First-principles data

formula, symmetry, theory, incompressibility [GPa]
monoclinic Nb2Mo2C3, C2/m, r²SCAN, 228
hexagonal AlTiMo3N6, P6322, PBEsol, 286
orthorhombic Ti3CrC4, Cmmm, r²SCAN, 261
rhombohedral Ag3ZnFe3F14, R-3m, r²SCAN, 70
monoclinic CuBSeS, Cc, r²SCAN, 109
orthorhombic Na5BO4, I222, r²SCAN, 63
TiRuIrO6, P42nm, r2SCAN+U, 265
tetragonal ScCo2Sn, I4/mmm, r²SCAN, 130
monoclinic W2Mo9MnC6, Cm, r²SCAN, 291
monoclinic MgB2C3, C2/c, r²SCAN, 157
tetragonal Ni5Pt7, P4/mmm, r²SCAN, 232
hexagonal Zr2W3Mn, P63/mmc, r²SCAN, 189